the first intermediate in the aqueous cleavage of the Si-N bond of Si(NH2)(OH)2-N(SiH3)2 (a cluster model of silicon nitride) by H2PO4⁻, 3 further explicit waters, etchant at 1 mol/L, associative path; at this point: adduct | B3LYP-D4/C-PCM | Si–N_LG distance (LG: leaving group) 1.756 angstrom
2H-MoTe2, K at an interstitial site | r2SCAN+rVV10 | net atomic charge of K from Bader analysis, defect charge state +1 0.69 e
short-circuited TiN(111)/Al0.67Sc0.33N(0001)/TiN(111) capacitor with a wurtzite film and Ti-terminated electrodes, 8 cation planes thick, ordered alloy with zigzag chains of the rarer cation, rock-salt TiN strained to fit the film, abrupt single-domain model, with 1/3 N removed and 1/3 O added for each outermost cation at its top interface, polarized away from the top interface | PBEsol with a finer k-mesh on r2SCAN+rVV10 geometries (remark: the same calculation in HSE06 missed its lab check; the electrode is strained by up to 5.6%; a band edge may be pinned at the Fermi level) | conduction-band offset from the electrode Fermi level (P away from the interface) 0.25 eV | EC − EF at the interface that the polarisation points towards 1.54 eV | p-type Schottky barrier with polarisation pointing away from the interface 2.70 eV | hole Schottky barrier height with polarization pointing toward the interface 1.40 eV
the intermediate in the aqueous cleavage of the In-As bond of In(OH)2(H2O)-AsH2 (a cluster model of InAs) by acid hydrolysis with H3O⁺, 1 further explicit water, etchant at 1 mol/L, hydrolysis; at this point: with the bond whole and no new group other than water on the metal | ωB97M-V/SMD//B3LYP-D4 | In-As Wiberg bond order (bond to the leaving group) 0.62 | central In atomic charge (IAO) 1.49 e | IAO charge on the leaving As 0.34 e
hafnon (HfSiO4), Ti–vacancy defect pair (Ti_Hf–V_O), charge -1, spin 1/2, about Cs symmetry, nucleus: O with 1 Si at 1.64 Å, 1 Hf at 2.09 Å and 1 Ti at 2.21 Å, 2.21 Å from the atom with the most spin | DFT-HSE06 | smallest-magnitude principal value of the ¹⁷O hyperfine tensor 1.31 MHz | ¹⁷O A-tensor eigenvalue of intermediate magnitude 2.80 MHz | ¹⁷O principal hyperfine coupling constant (largest in magnitude) 4.21 MHz | core-polarization contribution to the ¹⁷O isotropic hyperfine coupling constant -0.69 MHz
non-crystalline In-Zn oxide of metal composition In:Zn = 2:1, In atom (bonded to 5 O at 2.08 to 2.33 Å), pristine, quenched model 4 | r2SCAN with semicore states (remark: such values missed their lab check, which had only other elements; a learned potential made the glass; the sign means little, as η is near 1) | QCC C_Q for In-115 166 MHz
MoCl5(ads) on B-precovered Mo(321) with an B areal density of 16.2 × 10^14 cm⁻², cell cross-section 1.11 nm^2 | r2SCAN+rVV10//rev-vdW-DF2 (remark: the same calculation in rev-vdW-DF2 missed its lab check on clean surfaces; it may split as it lands; the search may have missed a lower arrangement of the layer) | chemisorption or physisorption energy (negative if bound) -4.28 eV
cubic GaP, Ba replacing Ga, μ_Ba = 0 eV and μ_Ga = 0 eV, referenced to the elements | r2SCAN with HSE06 band edges (remark: not converged with the cell's size; not checked against measurements) | formation energy (charge +1, Fermi level at VBM) 1.89 eV | formation energy (charge 0, Fermi level at VBM) 2.33 eV | formation energy (charge -1, Fermi level at VBM) 3.45 eV | formation energy ΔEf with the Fermi level at the center of the bandgap 2.32 eV
elementary step SiH3Cl* → SiH3* + Cl* on CoSi(100) (Co/Si termination) precovered with 8.5 Cl nm⁻², cell cross-section 1.17 nm^2 | rev-vdW-DF2 (remark: not checked against measurements; the surface itself rearranges; an adsorbed state may be short-lived; the layer rearranges into a higher form than its reference, and a lower one may exist) | ΔrE for separately adsorbed species 1.32 eV
Ni substituting for Ti at the (131) twin boundary in C54 TiSi2, one solute atom per 0.73 nm², with a the shortest axis and c the longest | DFT-PBEsol (remark: not checked against measurements) | Rice-Wang embrittlement energy per solute atom, signed negative for embrittlers and positive for cohesion enhancers, solute at its lowest-energy site on either fracture surface -1.29 eV
substitutional H impurity at a lattice site 4.0 Å beneath the (110) surface of Rh, side-of-vacancy site for H, vacancy formation energy included | RPBE on rescaled rev-vdW-DF2 geometries (remark: the same calculation in rev-vdW-DF2 missed its lab check on pure metals) | substitutional energy of H in place of Rh (H from ½ H2 gas, Rh to bulk Rh) 1.53 eV | segregation energy relative to the equivalent site 5.2 Å below the surface (negative if this site is favored) -0.01 eV
cleavage of the Sn–O bond in the tin-oxo resist model cluster Sn(CH3)(OH)2-OSn(OH)2CH3 by aqueous HCl, 1 M pre-complexed etchant, +3 explicit H2O, new metal-ligand bond forms first | LC-ωPBE-D3(BJ)/SMD//B3LYP-D4 (remark: this method missed its lab check; the change with temperature is unreliable; the vibrations don't confirm a saddle; the metal has fewer neighbors than in many solids, so may react far more easily than its film; the metal may hold too few waters; ωB97M-V's barriers on metals are below measured ones; forms with a further bridge, which can be much lower, were left out) | log10 of the reaction rate per bond in 1/s from the Eyring equation at 80 °C with the preassociated etchant complex at 1 M 10.3